Calculated properties

Within LAK ΔSCF on r²SCAN geometries, a Ga atom (neighbours O at 1.88, 1.92, 1.97 and 2.05 Å; H at 1.63 Å; nearest metal Zn at 2.97 Å; 1.63 Å from the defect) at an O vacancy holding one H (charge -1; as H on metal; the missing O was bonded to 2 Ga and 1 Zn; nearest metals In at 2.0 Å, In at 2.1 Å, In at 2.4 Å, Ga at 2.8 Å and Ga at 3.5 Å) in InGaZnO4 in the amorphous phase (remark: not checked against measurements; a learned potential made the glass; it may ionize in a larger cell; metals trap two of the electrons, and in HSE06 such forms are almost never as stable as charge +1; without the cell's charged background, about 0.2 eV higher per unit of positive charge) is found to have a Ga 2p core-level binding energy shift relative to the Ga average in the defect-free film of -0.48 eV.

1-hexyne adsorbed on amorphous Al2O3 with 7.2 OH per 100 Å² of surface (10 Pa gas pressure, 1.11 nm² cell) was studied in transition-state theory on rev-vdW-DF2//r²SCAN+rVV10 (remark: not checked against measurements; includes a surface proton's move; one patch of a glass that a learned potential made; the slab has a lower form), where its lg θ_eq for molecular adsorption at 250 °C, with no reactions considered equals -6.6.

A C atom (bonded to 2 O, and to N of the surface) of intact adsorbed CO2 on pristine AlN(10-10) (at a coverage of 1.08/nm²) was studied in r²SCAN on r²SCAN+rVV10 geometries, where its ground-state Bader charge of C equals 2.04 e.

an unsupported (-111) nanosheet comprising 6 cationic layers of m-HfO2 (P21/c) (bare, doped with 1 Ti for Hf per 44 Å² cell, dopants in the second cation layer) was studied in LDA on r²SCAN+rVV10 geometries (remark: the same calculation in r2SCAN+rVV10 missed its lab check), where its segregation energy, E(Ti at this site) − E(Ti at film center) equals -0.003 eV per Ti.

Within HSE06 ΔSCF on r²SCAN+rVV10 geometries, fluorinated monoclinic HfO2(-111) with a surface F density of 18.3 × 10¹⁴ cm⁻² (remark: its lab check passed, but had no case like this; the surface is metastable, as it has a lower form; its calibration, in a metal, may not carry over) is found to have a hafnium 4f7/2 ionisation energy (interior line, approx. 5 Å below the surface, relative to vacuum, calibrated against a single measured line) of 23.90 eV.

Within optB88-vdW//rev-vdW-DF2, surface-bound Ta(N(CH3)2) on Al3Ta (110), Al-terminated (remark: the same calculation in rev-vdW-DF2 missed its lab check) is found to have a formation energy w.r.t. Ta(s) + CH4(g) + NH3(g) + H2(g) of 2.32 eV.

Within HSE06-D3(BJ)//r²SCAN+rVV10, the reaction CH3* + H* → CH4(g) (recombinative desorption) at two neighbouring top atoms (Ga-CH3 and Ga-H) on (0001)-oriented GaN with an otherwise H-terminated surface and one Si in place of the nearest top atom of the same kind that is not bound to the reacting site (H-covered to 0.75 monolayer, 1.05 nm² periodic surface cell) (remark: not checked against measurements) is found to have an E_rxn, adsorbed final state, no desorption of 2.26 eV.

Within ωB97M(2)//PBE0-D3(BJ), the gas-phase reaction WO2HI → WO2 + HI (remark: not checked against measurements; the saddle lies below the separated products) is found to have a Δ‡H at 298 K (one step) of 332.0 kJ/mol.

Within DFT-LDA, Ruddlesden-Popper Sr4Ti3O10 with 1 La for Sr and 1 Al for Ti in 2 formula units (lowest arrangement found, stress-free, space group C2, the ideal Ruddlesden-Popper cell's axes a ≤ b) (remark: not checked against measurements) is found to have a lattice constant a of 3.820 Å, a b-axis length of 3.821 Å, a lattice constant c of 27.802 Å, a formula-unit volume of 202.89 Å3 and a ⟨B–X–B⟩ angle (B = octahedral cation, X = bridging anion) of 172.1 °.

One impact of a neutral 50 eV Ar atom on bare Si(100), with buckled dimers (p(2×2)) (incident at 30° from the normal, on a line that passes 0.40 Å from Si 0.7 Å below the top and 1.33 Å from Si 1.4 Å below the top, slab at 0 K, at the moment of the greatest force on the projectile) was studied in r²SCAN molecular dynamics (remark: the slab is thin for this impact; one trajectory, not a mean), where its projectile depth below the topmost host atom (negative if above) equals -0.40 Å.

The reaction Si-CH3 + HCl → Si-Cl + CH4 of one molecule with one Si-CH3 bond in methyl-terminated OSG (SiCOH) with Me/Si = 1.0 (Si22C22O33H66 cell) (final state, single site selected for low E_TS, initially d(Si–C) = 1.85 Å, attacked Si bonded to 2 O + 2 C, leaving C to 3 H + 1 Si at θ = 111°, 111°, 113° from this bond) was studied in r²SCAN+rVV10 (remark: the glass is a bond-switching model), where its QTAIM charge of the attacked Si center equals 3.07 e and its QTAIM charge of the molecule's Cl atom equals -0.77 e.

Within r²SCAN+rVV10, a free-standing (-111) film of 5 cation layers cut from monoclinic (P21/c) Hf0.5Zr0.5O2 (Hf and Zr in alternate planes, with 1 HF taken up on each face per 44 Å² cell) (remark: not checked against measurements; sensitive to the arrangement of H) is found to have a cation layer 1–2 spacing (numbering from the higher-E_vac side) of 3.121 Å, a cation layer 2–3 spacing (numbering from the higher-E_vac side) of 3.142 Å, a cation layer 3–4 spacing (numbering from the higher-E_vac side) of 3.143 Å and a cation layer 4–5 spacing (numbering from the higher-E_vac side) of 3.130 Å.